Computed values

1. SrCaSn2O6 (space group P4/mmm): MACE-MPA-0 (machine-learned potential) shear modulus (Hill average) 82.60 GPa, Young's modulus (Hill average) 208.4 GPa, elastic constant C11 279.7 GPa, elastic constant C12 79.65 GPa, elastic constant C13 77.46 GPa, elastic constant C33 282.8 GPa
2. In4SSeTe4 (space group Cm, No. 8): r2SCAN+D3(BJ) theoretical band gap 0.00 eV